When As(N)-B(Ga) in wurtzite gallium mononitride (charge 0, Cs symmetry, local vibrational mode: the highest of 5) is calculated with DFT (r2SCAN), the kinetic energy distribution (KED) fraction for the B atom in the defect is 0.67, the proportion of the vibrational mode's kinetic energy carried by an N neighbour 1.63 Å away from the B of the defect (greater share of 2 such neighbours) is 0.09, the mode kinetic energy fraction on N at 1.63 Å from the defect B atom (lower value of 2 such neighbors) is 0.09, the fraction of the mode's kinetic energy on one N atom 1.65 Å from the defect B atom is 0.07 and the angle between the c axis and the displacement of the defect B atom is 72 °.